Computed values

When CH2C(a) → CHC(a) + H(a) on the Ru(10-11) facet is calculated with optB88-vdW//rev-vdW-DF2 (remark: the same calculation in rev-vdW-DF2 missed its lab check), the activation barrier relative to the adsorbed reactant is 0.46 eV. We ran rev-vdW-DF2 on the reaction Rh(EtCp)* → Rh(cyclo[C(CHCH3)CHCHCHCH])* + H* on Rh(111) (remark: this method missed its lab check) and found that its activation barrier relative to the adsorbed reactant is 0.82 eV. When the reaction Mo((CH3)3CN)2(N(CH3)2)2* → Mo((CH3)3CN)2(CH3NCH2)(N(CH3)2)* + H* on Mo(110) precovered with 9.1 H per nm² (1.75 nm² cell) is calculated with rev-vdW-DF2 (remark: this method missed its lab check on clean surfaces' barriers), the activation barrier relative to the adsorbed reactant is 0.39 eV, the TS energy vs. gas-phase reactant is -3.77 eV and the ETS(covered) − ETS(clean), both relative to the gas phase is 0.49 eV. When MoOCl2* dissociation to MoOCl* and Cl* on the Mo/N termination of β-Mo2N(001) is calculated with rev-vdW-DF2 (remark: this method missed its lab check), the activation barrier relative to the adsorbed reactant is 0.02 eV. When CHC(CF3)O(a) → CC(CF3)O(a) + H(a) on the Ir(111) facet is calculated with r²SCAN+rVV10//rev-vdW-DF2 (remark: the same calculation in rev-vdW-DF2 missed its lab check), the activation barrier relative to the adsorbed reactant is 0.49 eV. We ran optB88-vdW//rev-vdW-DF2 on the reaction CH2CCHC(CH2)O* → CH2CCHCCH2* + O* on Ni/Si-terminated NiSi(010) (axes b < a < c) (remark: the same calculation in rev-vdW-DF2 missed its lab check) and found that its activation barrier relative to the adsorbed reactant is 1.01 eV. When H atom transfer from adsorbed SiH3OH to the Si-terminated (112) surface of tetragonal WSi2, leaving SiH2OH* is calculated with r²SCAN+rVV10//rev-vdW-DF2 (remark: the same calculation in rev-vdW-DF2 missed its lab check), the activation barrier relative to the adsorbed reactant is 0.45 eV and the TS energy vs. gas-phase reactant is -0.27 eV. We ran optB88-vdW//rev-vdW-DF2 on CH3CHCH* → CH2CHCH* + H* on the Al-terminated θ-CuAl2(001) surface (remark: the same calculation in rev-vdW-DF2 missed its lab check) and found that its activation barrier relative to the adsorbed reactant is 1.23 eV. When the dissociation AlH(acac)* → AlH* + acac* on the Al/Ir-terminated IrAl(110) surface (acac: acetylacetonate) is calculated with optB88-vdW//rev-vdW-DF2 (remark: the same calculation in rev-vdW-DF2 missed its lab check; a bond is so stretched that an adsorbate may be little more than its pieces; the saddle has no imaginary mode on a rigid slab; the surface itself rearranges; the barrier may be far too high, as the path may not begin at the reactant's lowest pose), the activation barrier relative to the adsorbed reactant is 1.84 eV. We ran rev-vdW-DF2 on the reaction SiN(CH3)2* → N(CH3)2* + Si* on Si-terminated C54-TiSi2(111) (remark: this method missed its lab check; the surface itself rearranges) and found that its activation barrier relative to the adsorbed reactant is 0.45 eV.